- Si, Fe interstitial next to Sn on a lattice site, charge +1, spin 3/2, about C2v symmetry, nucleus: Fe with 9 Si at 2.42 to 2.79 Å and 1 Sn at 2.76 Å, part of the defect and with the most spin: r2SCAN on HSE06 geometries local spin population from Voronoi analysis 2.572 electrons
- 4H-SiC (P63mc), Si interstitial, 4H polytype, charge +3, spin 1/2, about C3v symmetry, nucleus: Si with 4 C at 1.83 to 2.06 Å and 1 Si at 2.36 Å, 2.36 Å from the atom with the most spin, mean of 3 alike: PBEsol on HSE06 geometries (remark: this charge is never the stable one) local spin population from Voronoi analysis 0.040 electrons
- beta-Si3N4 (P63/m), As on N's site, charge -3, spin 1/2, on the N site with 3 Si at a mean 1.74 Å, about C1 symmetry, nucleus: Si with 3 N at 1.80 to 1.98 Å and 1 As at 2.28 Å, 2.28 Å from the atom with the most spin: HSE06 (remark: this charge is never the stable one) local spin population from Voronoi analysis 0.110 electrons, s-orbital spin population in the atom's PAW sphere 0.017 electrons, local p-channel spin population (PAW-sphere projection) 0.033 electrons, d-orbital spin population in the atom's PAW sphere 0.007 electrons
- monoclinic HfO2 (P21/c), O vacancy next to a Si-on-Hf substitution, charge -1, spin 1/2, on the O site with 3 Hf at a mean 2.08 Å, about C1 symmetry, nucleus: Hf with 6 O at 2.02 to 2.27 Å and 1 Si at 2.75 Å, 2.75 Å from the atom with the most spin: DD-PBE0 on HSE06 geometries local spin population from Voronoi analysis 0.142 electrons
- HfSiO4 (I41/amd), N-on-O substitution, charge +2, spin 1/2, about C1 symmetry, nucleus: Si with 3 O at 1.59 to 1.60 Å and 1 N at 1.84 Å, 1.84 Å from the atom with the most spin: HSE06 (remark: a lower, rearranged state exists) local spin population from Voronoi analysis 0.000 electrons, s-orbital spin population in the atom's PAW sphere -0.003 electrons, local p-channel spin population (PAW-sphere projection) -0.007 electrons, d-orbital spin population in the atom's PAW sphere 0.002 electrons
- alpha-quartz SiO2 (P3221), Sc on Si's site, charge +1, spin 1, about C1 symmetry, nucleus: Si with 4 O at 1.59 to 1.67 Å, 3.96 Å from the atom with the most spin: DD-PBE0 on HSE06 geometries (remark: a lower, rearranged state exists) local spin population from Voronoi analysis -0.009 electrons
- α-Al2O3, O interstitial next to a C-on-Al substitution, charge 0, spin 1/2, about C1 symmetry, nucleus: Al with 6 O at 1.80 to 2.02 Å, 1.86 Å from the atom with the most spin: DD-PBE0 on HSE06 geometries (remark: this charge is never the stable one) local spin population from Voronoi analysis -0.004 electrons
- ordered Hf0.5Zr0.5O2 (Pc), H interstitial next to a F-on-O substitution, polar orthorhombic phase, Hf and Zr in alternate (001) planes, charge +1, spin 1/2, on the O site with 1 Hf and 2 Zr at a mean 2.11 Å, about C1 symmetry, nucleus: Hf with 7 O at 2.04 to 2.27 Å, 3.22 Å from the atom with the most spin: PBEsol on HSE06 geometries (remark: this charge is never the stable one) local spin population from Voronoi analysis 0.097 electrons